Simulation summary

With transition-state theory on rev-vdW-DF2//r2SCAN+rVV10 (no better than guessing on published processes), we obtain for the initial uptake of tricarbonyl(1,3-cyclohexadiene)ruthenium after the inhibitor acetylacetone (enol) (100 Pa; a layer with a one-molecule gap in each cell wherever it stays) on bare Ru(0001) versus methylated amorphous SiO<sub>2</sub> (a model of SiOCH), with 2.8 Si-CH<sub>3</sub> and 1.4 OH per nm² (under 10 Pa of precursor) (remark: this method missed its lab check on sticking probabilities; first steps on ideal surfaces, not a film's selectivity; one patch of a glass that a learned potential made; the limits are for a further step that takes 1 s or no time; the slab may have a lower form; this approach missed its lab check on selectivity; uptake on Ru(0001) may be too high) a lower limit of log10 of the uptake rate on Ru(0001) over that on SiOCH (150 °C) of 15.1, a lower limit of log10 of the uptake rate on Ru(0001) over that on SiOCH (250 °C) of 13.5, a lower limit of log10 of the uptake rate on Ru(0001) over that on SiOCH (350 °C) of 12.4, a upper limit of log10 of the uptake rate on Ru(0001) over that on SiOCH (150 °C) of 17.6, a upper limit of log10 of the uptake rate on Ru(0001) over that on SiOCH (250 °C) of 15.3 and a upper limit of log10 of the uptake rate on Ru(0001) over that on SiOCH (350 °C) of 13.7.